Computed values

Within LDA, a 2D slab of Bi4TeS5 (remark: doubtful: it includes the strain energy of another functional's geometry) is found to have an enthalpy of mixing from the two-dimensional end members Bi2Te3 and Bi2S3 of the same structure type of 49.64 meV per atom. Within HSE06, a 2D slab of Bi4Te3S3 (remark: doubtful: it includes the strain energy of another functional's geometry) is found to have an enthalpy of mixing from the two-dimensional end members Bi2Te3 and Bi2S3 of the same structure type of 46.90 meV per atom.